Computed values

nonpolar o-phase (Pbcn) ZrO$_{2}$ (011) film with 8 layers of metal ions and vacuum on both sides, Miller indices referred to a 5.0 × 5.6 × 5.2 Å cell, 2 H$_{2}$O adsorbed per 38 Å² surface cell on each side
functional: r2SCAN on r2SCAN+rVV10 geometries
remark: the same calculation in r2SCAN+rVV10 missed its lab check; the Pbcn crystal isn't quite a minimum; it may have no barrier to the lower form; only metastable
surface energy (mean of both faces, relative to the crystal and free H2O at 0 K): 0.32 J m⁻²

unsupported 12-cation-layer (011) slab cleaved from ferroelectric o-Hf$_{0.5}$Zr$_{0.5}$O$_{2}$ (Pca21), polar c axis, layer-by-layer Hf/Zr ordering, coverage of 3 H$_{2}$O on each face with 1 H⁺ relocated from the positive to the negative face, both per 37 Å²
functional: one-shot HSE06 on r2SCAN+rVV10 orbitals and geometries
remark: not checked against measurements
surface energy (mean of both faces, relative to the crystal and free H2O at 0 K): -0.07 J m⁻²
relative energy ΔE taking the bulk m-phase (P21/c) and isolated H$_{2}$O at 0 K as zero: 53.2 meV per cation
E(parent bulk) − E(monoclinic P21/c bulk): 66.1 meV per cation

a free-standing (011) film of 8 cation layers cut from polar orthorhombic (Pca21) HfO2, polar axis c, with 3 H2O taken up on each face and 1 × (H⁺ taken off on the positive face and H⁺ added on the negative face) per 37 Å² cell
functional: PBEsol on r2SCAN+rVV10 geometries
remark: not checked against measurements
surface energy (mean of both faces, relative to the crystal and free H2O at 0 K): -0.25 J m⁻²
relative energy ΔE taking the bulk m-phase (P21/c) and isolated H$_{2}$O at 0 K as zero: -11.4 meV per cation
E(parent bulk) − E(monoclinic P21/c bulk): 60.0 meV per cation